Simulation summary

[r2SCAN meta-GGA] CuInP2S6 monolayer (CuInP2S6-type), at -4% biaxial strain, relaxed from a polar start, dipole pointing up (remark: not checked against measurements): lattice constant = 5.870 Å, thickness between its outer atomic planes = 3.43 Å, out-of-plane 2D polarization (positive upward) = 4.360 pC/m, electrostatic potential step (vacuum above minus below) = 0.493 V, mean in-plane 2D stress (positive if tensile) = -4.92 N/m
[r2SCAN meta-GGA] H at the Cu(111)/TaN(0001) coincidence interface with N-terminated WC-type TaN, one solute atom per 0.66 nm², matched at 4:3 surface cells, rotated by 30°, TaN strained by -0.6% and -0.6% (remark: not checked against measurements; an idealized interface, with no sites tried inside the TaN; the fracture surfaces are metastable): free-surface segregation energy from an interstitial site in bulk Cu (negative if bound) (solute on the TaN fracture surface) = -1.65 eV
[transition-state theory on rev-vdW-DF2//r2SCAN+rVV10] clean (110) facet of W, reaction PhNMe2 → C8H10N* + H* (by C-H scission; PhNMe2 = N,N-dimethylaniline), 1.13 nm² cell, gas at 10 Pa (remark: this method missed its lab check on sticking probabilities): Arrhenius activation energy of the reaction from the adsorbed state (250 °C) = 0.66 eV, log10 of the rate constant of the reaction from the adsorbed state in s⁻¹ (250 °C) = 6.7, log10 of the reverse rate constant in s⁻¹ (250 °C) = -0.8, log10 of the reaction probability per collision (250 °C) = 0.0
[HSE06 on r2SCAN geometries] amorphous In-Zn oxide (In:Zn = 1:5), O atom (bonded to 2 In and 2 Zn; 3.46 Å from the defect) at an O vacancy (charge 0; the missing O was bonded to 3 In; nearest metals In at 1.8 Å, In at 1.9 Å, In at 2.3 Å, Zn at 3.1 Å and Zn at 3.2 Å) (remark: such values missed their lab check; a learned potential made the glass): quadrupole coupling C_Q of ¹⁷O = -2.84 MHz
[optB88-vdW//r2SCAN+rVV10] a-SiO2 with a surface OH coverage of 4.1 per nm², Mo(CO)6 adsorbed on a full inhibitor layer of benzotriazole (bound by benzotriazole + OH* → C6H4N3* + H2O; 2.1 per nm²), less one molecule per cell,, 1.45 nm² cell (remark: not checked against measurements; one patch of a glass that a learned potential made; the reference layer relaxed to a lower form; the slab has a lower form): molecular adsorption energy (negative if bound) = -0.77 eV
[r2SCAN+rVV10//rev-vdW-DF2] reaction Ti(CH3)(Cp)* → Ti(CH3)* + (Cp)* on Si-terminated C49-TiSi2(021) (axes a < c < b) (remark: this method puts whole depositions too far uphill): reaction energy (each species adsorbed separately) = 1.12 eV
[rev-vdW-DF2//r2SCAN+rVV10] clean (110) facet of Mo, reaction [C2H5O]* + Hf(NMe2)4 → NMe2* + [C2H5O]Hf(NMe2)3 (Hf(NMe2)4 = tetrakis(dimethylamido)hafnium) at a full inhibitor layer of ethanol (bound by EtOH → C2H5O* + ½ H2; 5.9 per nm²), 1.54 nm² cell (remark: not checked against measurements; an unconfirmed saddle): transition-state energy (relative to the separated reactants) = 1.98 eV, activation barrier (from the adsorbed state) = 2.54 eV
[LAK + defect scattering theory] MoSi2 (molybdenum silicide) (I4/mmm), P replacing Si (PSi) (remark: not checked against measurements; only the initial slope, as a whole at.% may add far less; may not be converged with the cell's size): residual resistivity in the dilute limit (averaged over directions) = 20.2 μΩ cm per at.%
[r2SCAN+rVV10] sulfur vacancy near the interface between hexagonal BN and monolayer MoS2, 1.5 Å into the monolayer MoS2 from interface 2, at a site bonded to 3 Mo (remark: one site in one model; shallow levels aren't counted; includes a wider rearrangement of the stack; a broken-symmetry spin state): stable charge with the Fermi level at the VBM of monolayer MoS2 = 0.00 e, stable charge with the Fermi level at the CBM of monolayer MoS2 = -1 e
[harmonic transition-state theory on rev-vdW-DF2] the reaction CCCCC* → CCC* + C2* on Rh(111) (remark: this method missed its lab check on barriers): log10 of the forward rate constant in s⁻¹ (200 °C) = -3.3, log10 of the forward rate constant in s⁻¹ (300 °C) = -0.5, log10 of the forward rate constant in s⁻¹ (400 °C) = 1.4, log10 of the backward rate constant in s⁻¹ (300 °C, per site at unit coverages) = 1.5
[B2GP-PLYP-D3(BJ)//ωB97X-D3(BJ)] gas-phase DEA reaction InCl2(OSiH3) + e⁻ → InCl(OSiH3)⁻ + Cl (remark: not checked against measurements): thermochemical threshold energy at 0 K = 0.30 eV
[r2SCAN+rVV10] (100)-cut slab of B1-MgO (Fm-3m) with 8 cationic layers and vacuum on both sides, 2×2 cell, with 1 × (3 O replaced by 2 N) on each face per 35 Å² cell (remark: not checked against measurements): spacing between cation layers 1 and 2 (counted from the surface, mean of both faces) = 2.175 Å, spacing between cation layers 2 and 3 (counted from the surface, mean of both faces) = 2.104 Å, spacing between cation layers 3 and 4 (counted from the surface, mean of both faces) = 2.097 Å, spacing between cation layers 4 and 5 (counted from the surface, mean of both faces) = 2.093 Å
[r2SCAN with HSE06 band edges + a polaron self-interaction correction] HfZrO4 (Cmmm), Al on Hf's site (remark: such peaks were too low in GaN; this method missed its lab check on levels): emission peak if radiative (electron capture at charge 0) = 3.00 eV
[CCSD(T)//ωB97X-D3(BJ)] formation of Zn(CH3CH)(C2H5) and H2O from Zn(C2H5)2 and OH via gas-phase abstraction (remark: the same calculation in ωB97M-V missed its lab check on activation energies; its basis overbinds saddles with such heavy atoms, so the barrier is probably too low): activation enthalpy at 298 K (from separated reactants, doublet path) = -53.7 kJ/mol
[rev-vdW-DF2] bare Ru(0001), ordered monolayer of the carboxylic acid C13H10O2 (R-COOH → RCOO* + ½ H2, R = biphenyl-4-yl), 3.97 molecules per nm², 2 per cell (remark: this kind of calculation missed its lab check; such tilts were far too large): mean tilt of the tails from the surface normal = 10.5 degrees
[r2SCAN ΔSCF on r2SCAN+rVV10 geometries] F/Si(100)-(2×1) (1 ML, one F per dimer atom), Cl atom (in Cl3Hf; bonded to Hf; one of 3 alike) of reacted HfCl4 (split into Cl3FHf (with F from the slab, on F) and Cl (on Si)), coverage 0.85 per nm² (remark: not checked against measurements; other products may be lower): core-level Cl 2p3/2 binding-energy shift (relative to Cl bonded to Hf in gaseous HfCl4) = -1.30 eV, initial-state part of the Cl 2p3/2 shift (relative to Cl bonded to Hf in gaseous HfCl4) = -0.21 eV, final-state (screening) part of the Cl 2p3/2 shift (relative to Cl bonded to Hf in gaseous HfCl4) = -1.09 eV
[r2SCAN + a Boltzmann size-effect model] YNi2Si2 (yttrium nickel silicide) (I4/mmm), (111) top surface, current in that plane and perpendicular to [1-10], single crystal with fully diffuse surfaces (remark: not checked against measurements; its bulk resistivity comes from a calculation that missed its lab check): thin-film resistivity at 295 K (5 nm thick) = 20.1 μΩ cm, thin-film resistivity at 295 K (10 nm thick) = 16.2 μΩ cm, thin-film resistivity at 295 K (20 nm thick) = 14.3 μΩ cm
[r2SCAN+rVV10 on rescaled PBEsol geometries] TiN (titanium nitride) (Fm-3m), square-microfaceted, densely packed step (type A) on the (111) surface, terminated by N atoms,, unreconstructed, one layer high, from the vicinal (335) surface with terraces 9.5 Å wide, second lowest-energy edge termination in PBEsol at midway chemical potentials, whose least coordinated atom is Ti with 3 neighbours, with 1.3 fewer N atoms per period than the crystal and its terraces would have (remark: run without spin, though a magnetic state lies lower; such dipoles came out smaller than the few measured ones): step dipole moment per period (positive if it lowers the work function) = 2.067 D
[detailed balance with unit sticking on optB88-vdW//rev-vdW-DF2] PtCl2(CO)2/PtSi(011), Si-terminated, axes b < a < c (remark: the same calculation in rev-vdW-DF2 missed its lab check on binding energies; a pose with a barely broken bond is lower; some starts fell apart, so it may be short-lived): log10 of the desorption rate constant in s⁻¹ (200 °C) = -1.7, log10 of the desorption rate constant in s⁻¹ (300 °C) = 1.5, log10 of the desorption rate constant in s⁻¹ (400 °C) = 3.8
[r2SCAN+rVV10] brookite TiO2 with 2 Pb for Ti and 2 O vacancies in 8 formula units, lowest arrangement found, stress-free, space group P21 (remark: not checked against measurements; the brookite cell is probably only metastable; the brookite cell is partly reconstructed; the brookite cell's phonons weren't tested): mean bond length of Pb = 2.396 Å, effective coordination number of Pb = 4.3, mean bond length of Ti = 1.911 Å, effective coordination number of Ti = 5
[HSE06-D3//r2SCAN+rVV10] CO2 on am-Al2O3 with a surface OH concentration of 7.2×10¹⁴ cm⁻², coverage 0.90 per nm², reacted: CHO3 (with OH from the surface, on Al) (remark: not checked against measurements; one small patch, and a learned potential made the glass; the surface is metastable, as it has a lower form; other products may be lower): reactive adsorption energy from the gas (negative if exothermic) = -0.79 eV
[B2GP-PLYP-D3(BJ)//ωB97X-D3(BJ)] gas-phase electron-impact dissociative ionization Ru(CO)4(PF3) + e⁻ → PF3⁺ + Ru(CO)4 + 2e⁻ (remark: not checked against measurements): thermochemical threshold energy at 0 K = 12.83 eV
[PBEsol on HSE06+D3(BJ) geometries] a-HfO2 on monolayer WSe2, Se vacancy (charge 0; 1.6 Å into the monolayer WSe2 from the interface; nearest its centre are W at 2.5 Å, W at 2.5 Å and W at 2.6 Å) in a stack (remark: atoms' shifts narrowly missed their lab check; one small model of the interface): initial-state Hf 4f binding-energy shift caused by the defect (one atom 3.5 Å from the defect's centre) = 0.00 eV, initial-state O 1s binding-energy shift caused by the defect (mean over 2 atoms 3.6 Å from the defect's centre) = 0.05 eV, initial-state W 4f binding-energy shift caused by the defect (one atom 4.1 Å from the defect's centre) = 0.04 eV, initial-state W 4f binding-energy shift caused by the defect (mean over 2 atoms 4.2 Å from the defect's centre) = 0.03 eV, initial-state O 1s binding-energy shift caused by the defect (one atom 4.2 Å from the defect's centre) = 0.03 eV
[r2SCAN+rVV10] fluorinated wurtzite ZnO(10-10), with 11.9 F per nm², ligand transfer F* + AlH(CH3)2 → H* + AlF(CH3)2, which hands H to a top Zn atom (originally bonded to 4 F and 1 O), 1.34 nm² cell (remark: the surface is metastable, as it has a lower form): length of the new H-Zn bond in the product = 1.62 Å
[HSE06 on r2SCAN geometries] a-InGaZnO (In:Ga:Zn = 1:4:1), Ga atom (bonded to 5 O; 3.99 Å from the defect) at interstitial H (charge +1; as a hydroxyl; nearest metals Ga at 2.3 Å, Zn at 2.5 Å, Ga at 2.5 Å, Ga at 2.5 Å and Zn at 2.8 Å) (remark: such values missed their lab check; a learned potential made the glass): quadrupole coupling C_Q of ⁷¹Ga = -17.6 MHz
[HSE06 hybrid DFT] substitutional N on the O site in amorphous In-Ga-O (In:Ga = 1:2), at an O site originally bonded to Ga at 1.88 Å, Ga at 1.91 Å, Ga at 1.95 Å (remark: a learned potential made the glass; not checked against measurements, and a related check on crystals missed; one site in one model): transition level above valence band (+1/-1) = 1.87 eV
[B2GP-PLYP-D3(BJ)//ωB97X-D3(BJ)] gaseous As4, name: tetraarsenic: vertical ionization energy = 8.84 eV, adiabatic ionization energy = 8.35 eV
[ωB97M-V//ωB97X-D3(BJ)] gas-phase bond cleavage in ZrClI⁻ yielding ZrI + Cl⁻ (remark: not checked against measurements; a ground state's spin is unsure): dissociation energy at 0 K = 3.40 eV
[CCSD(T)//ωB97X-D3(BJ)] gas-phase SiH(OSiH3) fragmenting into Si(OSiH3) and atomic hydrogen (remark: not checked against measurements): bond dissociation energy at 0 K = 3.15 eV
[r2SCAN meta-GGA] substitutional F on the N site in the TiN(001)/m-HfO2(010)/TiN(001) metal–insulator–metal stack, in the electrode's outer plane at interface 1, at a site bonded to 5 Ti, 9.4×10¹³ per cm² (remark: one site in one model): length of the F atom's shortest bond, to Ti = 2.26 Å, Bader charge of the F atom = -0.87 e
[PBE0-D3(BJ)] gas-phase reaction RhCl(PF3)2 → RhCl(PF3) + PF3 (remark: not checked against measurements; spin-orbit coupling is treated only roughly; a ground state's spin is unsure): bond dissociation enthalpy at 298 K = 198.3 kJ/mol, reaction entropy at 298 K and 1 bar = 177 J/(mol K)
[r2SCAN meta-GGA] amorphous In-Ga-Zn oxide (In:Ga:Zn = 1:1:2), Ga atom (neighbours O at 1.84, 1.85 and 1.93 Å; nearest metal Ga at 2.99 Å; 1.6 Å from the defect) with the most spin in its sphere at an O vacancy (charge +1; the missing O was bonded to 1 In, 1 Ga and 1 Zn; nearest metals Ga at 1.6 Å, In at 2.0 Å, Zn at 2.4 Å, Zn at 3.2 Å and Zn at 3.3 Å) (remark: not checked against measurements; a learned potential made the glass; this method's Ga and In couplings were 30 to 70% too small in two measured radicals; the isotropic part lacks core polarization; this form is never the stable one in HSE06): isotropic ⁶⁹Ga hyperfine coupling = 1889 MHz, principal ⁶⁹Ga hyperfine value (smallest in size) = 1821 MHz, principal ⁶⁹Ga hyperfine value (middle in size) = 1824 MHz, principal ⁶⁹Ga hyperfine value (largest in size) = 2022 MHz